gaseous borazine by ωB97X-D3(BJ) => r(B–H) 1.198 Å, r(B–N) 1.430 Å, r(N–H) 1.007 Å